Simulation summary

| Compound | Case | Theory | Remark | Shortest distance from Al to F [Å] | Mean change in the bond vectors far from the dopants [Å] |
|---|---|---|---|---|---|
| a free-standing (100) film of 6 cation layers cut from polar orthorhombic (Pca21) ZrO2 | polar axis c, 1×2 cell, bare, doped with 1 Al for Zr and 1 F for O per 51 Å² cell, dopants in the second cation layer | r2SCAN+rVV10 | not checked against measurements | 1.86 | 0.01 |